Ag2Al2Te3Se (space group C2), small hole polaron by r2SCAN+rVV10 (remark: no self-trapped carrier was found) -> E_trap 0.00 eV
YAg2GaS4 (space group P1), small hole polaron by r²SCAN -> E_trap 0.15 eV, trap level above the valence band edge 0.57 eV, lattice deformation energy 0.42 eV
Mg3TeO6 (space group R-3), self-trapped hole by r²SCAN -> E_trap 0.80 eV, trap level above the valence band edge 2.18 eV, lattice deformation energy 1.38 eV, migration barrier 0.14 eV
Y3CuGeSe7 (space group P63), small electron polaron by r²SCAN (remark: no self-trapped carrier was found) -> E_trap 0.00 eV